DFT results

Calculations on RuIr₂Ge₇(111) (space group I4/mmm, #139) (slab: large) with the study of adsorption in BEEF-vdW (on RPBE's structures) yield a BEEF-vdW uncertainty in the adsorption energy of CO of 0.13 eV.